DFT results

Al14Ti (P4_2/mnm, No. 136)
functional: DFT-r2SCAN
density: 2.90 g/cm³

Sn6MgSr (Amm2, No. 38)
functional: DFT-r2SCAN
density: 5.91 g/cm³